First-principles data

Calculations on MgLa3Zn4 in R-3m with PET-OMat-S (machine-learned potential) yield a bulk modulus of 45 GPa.
With HSE06, we obtain for Ta_Mo (site 2 of 2) in NaMoO2 in P-1 (on 1 of 8 sublattice sites) a density of states within about 0.4 eV of the Fermi level of 0.095 states/eV per atom.
With r2SCAN, we obtain for the (110) facet of WIr3Co2 in C2/m (thickness t = 10.1 Å) a density of states within about 0.2 eV of the Fermi level of 0.916 states/eV per atom, a spin polarisation near the Fermi level of -24.26 % and a largest spin moment on one atom of 2.164 μB.
Calculations on the (10-11) surface of Ca4Ag2Ga in R-3m (13.1 Å film) with PBEsol yield a surface energy of 0.72 J/m².
Calculations on PrAsTe in Pnma with r2SCAN yield a largest spin moment on one atom of 1.895 μB.
With r²SCAN+SOC, we obtain for Ta3WMo2 in Cmmm a volume of 16.7 Å³ per atom.
With HSE06, we obtain for Sn_Ca in CaWO4 in I4_1/a (25% Sn doping) a calculated widest gap near the Fermi level of 4.076 eV and a calculated gap between filled and empty levels of 4.076 eV.
Calculations on K2SBr5Cl in I4mm with HSE06 yield a density of 3.265 g/cm³, a mean distance to the nearest neighbour of 2.696 Å, a lattice constant a of 7.340 Å, a lattice constant c of 10.29 Å, a mean distance from Cl to its nearest neighbour of 2.305 Å and a mean distance from Br to its nearest neighbour of 2.472 Å.